Calculated properties

## low-density amorphous structure of InGaZnO4 at 5.24 grams per cubic centimetre, O atom (neighbours Ga at 1.93 Å (which has 4 O), In at 2.10 Å (5 O), Zn at 2.23 Å (4 O), In at 2.28 Å (5 O)), pristine, quenched model 4, 1 eV broadening, energies calibrated against the measured ZnO peak
LAK with a full core hole on r²SCAN geometries results
remark: not checked against measurements; a learned potential made the glass
oxygen K-edge photoabsorption cross section at peak 1 of 4: 1.22 Mb
O K-edge XANES peak height (absolute cross section, 2nd of 4 peaks): 0.72 Mb
photoabsorption cross-section σ at the 3rd of 4 O K-edge peaks: 0.54 Mb
oxygen K-edge X-ray absorption cross section at peak 4 of 4: 0.54 Mb